DFT results

1. zircon-type ScVO₄: r2SCAN+rVV10 dn_avg/dP 1.44 10⁻³ per GPa, highest photoelastic stress coefficient 11.66 per TPa, maximum M2 (longitudinal acoustic mode) 1.70 10⁻¹⁵ s³/kg, max. Brillouin FOM (n⁷p²/ρv) 214 10⁻⁹ m² s/kg
2. Ca₂AsCl in R3̄m: r2SCAN+rVV10 dn_avg/dP 23.83 10⁻³ per GPa, highest photoelastic stress coefficient 12.7 per TPa, maximum M2 (longitudinal acoustic mode) 29.9 10⁻¹⁵ s³/kg, max. Brillouin FOM (n⁷p²/ρv) 894.6 10⁻⁹ m² s/kg